Simulation summary

nitrogen incorporated in place of oxygen in an amorphous In-Ga-O network (In-to-Ga ratio of 3 to 1), averaged across sites / DD-PBE0 (remark: a learned potential made the glass; not checked against measurements, and a related check on crystals missed; a single hole may be bound too weakly) / effective correlation energy U -0.36 eV
nitrogen incorporated in place of oxygen in an amorphous Ga-Zn-O network (Ga-to-Zn ratio of 1 to 5), original O-site coordination: 1 Ga + 3 Zn at 1.84, 1.96, 2.06 and 2.15 Å, respectively / HSE06 (relaxed in HSE06) (remark: a learned potential made the glass; not checked against measurements, and a related check on crystals missed; one site in one model) / effective correlation energy U -0.03 eV
interstitial O near the interface of amorphous Al2O3 on amorphous InGa3Zn2O8, 2.9 Å into the amorphous Al2O3 from interface 2, bonded to 2 O at charge +2, bonded to 3 Al at charge -2 / HISS (remark: one site in one model; the same calculation in HSE06 missed its lab check) / effective U for charge state +1 1.57 eV / effective U for charge state 0 0.79 eV / effective U for charge state -1 -0.30 eV
interstitial oxygen in amorphous indium gallium zinc oxide (In:Ga:Zn = 2:1:1), peroxide site, bond lengths at q = 0: O(1)–Ga 2.09 Å, O(1)–In 2.29 Å, O(2)–In 2.18 and 2.19 Å / HISS (remark: a learned potential made the glass; not checked against measurements, and a related check on crystals missed; a single hole may be bound too weakly; one site in one model) / effective correlation energy U -0.65 eV
interstitial H near the a-Al2O3/a-InGaZnO4 interface, 0.1 Å deep in the amorphous Al2O3 measured from interface #2, number of bonds: 1 to O for charge +1 e, 1 to Ga for charge -1 e / TASK (remark: one site in one model; the H stays a proton, with its electrons on the stack's own atoms; its depth differs with its charge; the same calculation in HSE06 missed its lab check) / effective U for charge state 0 -3.02 eV
interstitial oxygen in amorphous InGaZnO4, at a site where it rests at charge 0 as a peroxide ion, with O bonded to Zn at 2.05 Å, Ga at 2.07 Å, and O bonded to Ga at 1.95 Å, Zn at 2.10 Å, In at 2.28 Å / DD-PBE0 (remark: a learned potential made the glass; not checked against measurements, and a related check on crystals missed; a single hole may be bound too weakly; one site in one model) / effective correlation energy U -0.07 eV
interstitial H near the interface of amorphous SiO2 on amorphous InGaZnO4, 4.0 Å into the amorphous InGaZnO4 from interface 2, bonded to 1 O at charge +1, bonded to 1 Ga at charge -1 / TASK (remark: one site in one model; its depth differs with its charge; the same calculation in HSE06 missed its lab check) / effective U for charge state 0 -4.65 eV
oxygen vacancy near the Al2O3/Al0.25Ga0.75N(0001) interface, a-Al2O3/Al0.25Ga0.75N(000-1) N-face, interface 2, 2.9 Å into the a-Al2O3, site bonded to 3 Al / TASK (remark: one site in one model; includes a wider rearrangement of the stack; a lower structure may be missing; the same calculation in HSE06 missed its lab check) / effective U for charge state +1 -0.57 eV
oxygen interstitial (O_i) in amorphous In-Zn oxide with In:Zn = 2:1, site optimized at q = 0 to a peroxide unit, with In neighbors 2.17 and 2.18 Å from one O and 2.14 and 2.26 Å from the other / DFT (r2SCAN) (remark: a learned potential made the glass; not checked against measurements, and a related check on crystals missed; a single hole may be bound too weakly; one site in one model) / effective correlation energy U -0.20 eV
Si vacancy near the interface of HfO2/SiO2 on Si0.75Ge0.25(001) strained to Si, 1.7 Å into the Si0.75Ge0.25 from interface 1, the upper (001) face of Si0.75Ge0.25 against SiO2, at a site bonded to 1 Ge + 3 Si / hybrid DFT (HSE06) (remark: one site in one model; a nearby site is lower; a lower state of another sort isn't counted; includes a wider rearrangement of the stack; not converged with the cell's size; this method missed its lab check) / effective U for charge state -1 0.49 eV
interstitial O in amorphous In-Ga-Zn oxide (In:Ga:Zn = 1:2:1), at a site where it rests at charge 0 as a peroxide ion, with O bonded to Ga at 1.93 Å, Zn at 2.11 Å, and O bonded to Ga at 1.93 Å, In at 2.23 Å / HSE06 (relaxed in HSE06) (remark: a learned potential made the glass; not checked against measurements, and a related check on crystals missed; one site in one model) / effective correlation energy U -0.26 eV
O vacancy close to the interface between SiO2 and the underlying Si3N4, a-Si3N4 side, 0.2 Å from interface 1, site with 2 Si nearest neighbors / hybrid DFT (HSE06) (remark: one site in one model; the defect moves or rebonds away from this site; not converged with the cell's size; this method missed its lab check) / effective U for charge state +1 -1.23 eV
peroxide O-O dimer (self-trapped holes, defect charge +2) in amorphous In-Zn-O (1:1 In:Zn), on atoms within a few Å of an O site at the top of the valence band, originally bonded to Zn at 1.97 Å, Zn at 2.05 Å, In at 2.15 Å, In at 2.19 Å / HISS (remark: a learned potential made the glass; not checked against measurements, and a related check on crystals missed; a single hole may be bound too weakly; one site in one model; includes a lasting rearrangement of the glass; a lower form of another sort isn't counted) / effective correlation energy U -1.23 eV
self-trapped-hole peroxide state (q = +2) in a-In-Ga-Zn-O with In:Ga:Zn = 10:1:1, on atoms within a few Å of an O site at the VBM, initial bond lengths O–Ga 1.89 Å and O–In 2.10, 2.25, 2.38 Å / hybrid DFT (HSE06) (remark: a learned potential made the glass; not checked against measurements, and a related check on crystals missed; a single hole may be bound too weakly; one site in one model; includes a lasting rearrangement of the glass) / effective correlation energy U -0.80 eV
self-trapped holes (a peroxide at charge +2) in amorphous In-Ga-Zn oxide (In:Ga:Zn = 2:1:3), on atoms within a few Å of an O site at the top of the valence band, originally bonded to Zn at 1.93 Å, In at 2.04 Å, In at 2.07 Å / hybrid DFT (HSE06) (remark: a learned potential made the glass; not checked against measurements, and a related check on crystals missed; a single hole may be bound too weakly; one site in one model) / effective correlation energy U -0.26 eV
oxygen interstitial (O_i) in amorphous Ga-Zn oxide with Ga:Zn = 1:1, peroxide site, bond lengths at q = 0: O(1)–Ga 1.91 Å, O(1)–Zn 2.00 Å, O(2)–Ga 1.89 Å, O(2)–Zn 2.32 Å / DD-PBE0 (remark: a learned potential made the glass; not checked against measurements, and a related check on crystals missed; a single hole may be bound too weakly; one site in one model; a lower form of another sort isn't counted) / effective correlation energy U -1.22 eV
self-trapped-hole peroxide state (q = +2) in a-In-Ga-Zn-O with In:Ga:Zn = 3:1:1, on atoms within a few angstroms of one oxygen site at the valence band top, originally bonded to zinc at 1.87 Å, gallium at 1.92 Å and indium at 2.03 Å / hybrid DFT (HSE06) (remark: a learned potential made the glass; not checked against measurements, and a related check on crystals missed; a single hole may be bound too weakly; one site in one model) / effective correlation energy U -0.23 eV
N on O's site in amorphous In-Ga-Zn oxide (In:Ga:Zn = 2:2:1), at an O site originally bonded to Ga at 1.79 Å, In at 2.10 Å, In at 2.12 Å / HISS (remark: a learned potential made the glass; not checked against measurements, and a related check on crystals missed; a single hole may be bound too weakly; one site in one model) / effective correlation energy U 1.78 eV
oxygen vacancy near the Al2O3/Si(001) interface, within the amorphous Al2O3 layer, 1.4 Å from its boundary with the upper (001) face of Si (interface 1), 2 Al and 1 Si in the site's first coordination shell / DFT (r2SCAN) (remark: one site in one model; a nearby site is lower; a lower state of another sort isn't counted; a lower structure may be missing; the same calculation in HSE06 missed its lab check) / effective U for charge state +1 0.67 eV
interstitial O in amorphous In-Ga-Zn oxide (In:Ga:Zn = 3:2:1), at a site where it rests at charge 0 as a peroxide ion, with O bonded to In at 2.35 Å, In at 2.38 Å, In at 2.44 Å, and O bonded to In at 2.13 Å, In at 2.17 Å, In at 2.43 Å / DFT (r2SCAN) (remark: a learned potential made the glass; not checked against measurements, and a related check on crystals missed; a single hole may be bound too weakly; one site in one model) / effective correlation energy U 0.05 eV
interstitial oxygen in amorphous Ga2O3, site optimized at q = 0 to a peroxide unit, with Ga neighbors 1.88 and 2.15 Å from one O and 1.98 and 2.08 Å from the other / hybrid DFT (HSE06) (remark: a learned potential made the glass; not checked against measurements, and a related check on crystals missed; a single hole may be bound too weakly; one site in one model) / effective correlation energy U -0.63 eV
an interstitial O2 molecule in amorphous In-Zn oxide (In:Zn = 5:1), at a site beside a void where it rests at charge 0 as a triplet O2 molecule, with O bonded to In at 2.64 Å, and O bonded to In at 2.47 Å / DD-PBE0 (remark: a learned potential made the glass; not checked against measurements, and a related check on crystals missed; one site in one model; includes a lasting rearrangement of the glass) / effective correlation energy U 0.67 eV
H interstitial at the SiO2/Si0.75Ge0.25(001) interface (Si0.75Ge0.25 strained to Si), 3.9 Å inside the Si0.75Ge0.25 from interface no. 2, bonded to 2 Si for the +1 charge state, to 1 Si for the -1 charge state / DFT (r2SCAN) (remark: one site in one model; the same calculation in HSE06 missed its lab check) / effective U for charge state 0 -0.06 eV
oxygen interstitial (O_i) in amorphous In-Ga oxide with In:Ga = 1:5, site geometry at q = 0: peroxide, O(1)–Ga 1.97, 2.01 Å, O(2)–Ga 1.95 Å, O(2)–In 2.23 Å / DD-PBE0 (remark: a learned potential made the glass; not checked against measurements, and a related check on crystals missed; a single hole may be bound too weakly; one site in one model) / effective correlation energy U -1.05 eV
vacant N site close to the coherent, pseudomorphic Al0.25Ga0.75N/GaN(0001) interface, 1.6 Å into the Al0.25Ga0.75N from interface 2, the N face, (000-1), of GaN against Al0.25Ga0.75N, at a site bonded to 1 Al + 3 Ga / DFT (r2SCAN) (remark: one site in one model; the same calculation in HSE06 missed its lab check) / effective U for charge state +2 -0.03 eV / effective U for charge state +1 2.60 eV / effective U for charge state 0 0.25 eV
interstitial H near the interface of SiO2 on the polar faces of 4H-SiC (model 3), 5.0 Å into the 4H-SiC from interface 1, the Si face, (0001), of 4H-SiC against SiO2, bonded to 1 C + 1 Si at charge +1, bonded to 4 Si at charge -1 / DFT (r2SCAN) (remark: one site in one model; its depth differs with its charge; the same calculation in HSE06 missed its lab check) / effective U for charge state 0 -1.33 eV
N on O's site in amorphous In-Ga-Zn oxide (In:Ga:Zn = 3:1:2), at an O site originally bonded to In at 2.03 Å, In at 2.05 Å, In at 2.08 Å / hybrid DFT (HSE06) (remark: a learned potential made the glass; not checked against measurements, and a related check on crystals missed; a single hole may be bound too weakly; one site in one model) / effective correlation energy U 1.51 eV
nitrogen vacancy near the Al2O3/GaN(0001) interface, 4.1-Å depth in GaN relative to interface 1, (0001) (Ga-polar) GaN face adjoining Al2O3, bonded to 4 Ga atoms / DFT (r2SCAN) (remark: one site in one model; the same calculation in HSE06 missed its lab check) / effective U for charge state +2 -0.02 eV / effective U for charge state +1 2.37 eV / effective U for charge state 0 0.16 eV
O vacancy near the amorphous ZrO2/amorphous Al2O3 interface, a-Al2O3 side, 5.2 Å from interface 2, site with 3 Al nearest neighbors / DFT (r2SCAN) (remark: one site in one model; a lower structure may be missing; the same calculation in HSE06 missed its lab check) / effective U for charge state +1 -0.55 eV
O dangling bond (backed by one Hf) near the interface of amorphous HfO2 on monolayer WSe2, 1.3 Å into the a-HfO2 from interface 1 / TASK (remark: one site in one model; the same calculation in HSE06 missed its lab check) / effective U for charge state 0 -0.63 eV
O-site N dopant in amorphous InGaZnO (In/Ga/Zn = 5/1/6), O site originally coordinated by two Zn at 2.02 and 2.03 Å and two In at 2.17 and 2.19 Å / hybrid DFT (HSE06) (remark: a learned potential made the glass; not checked against measurements, and a related check on crystals missed; a single hole may be bound too weakly; one site in one model) / effective correlation energy U 0.02 eV
self-trapped holes (a peroxide at charge +2) in amorphous In-Ga-Zn oxide (In:Ga:Zn = 1:4:1), on atoms within a few Å of an O site at the top of the valence band, originally bonded to Ga at 1.82 Å, Ga at 1.91 Å, In at 2.10 Å / DD-PBE0 (remark: a learned potential made the glass; not checked against measurements, and a related check on crystals missed; a single hole may be bound too weakly; one site in one model; includes a lasting rearrangement of the glass) / effective correlation energy U -1.07 eV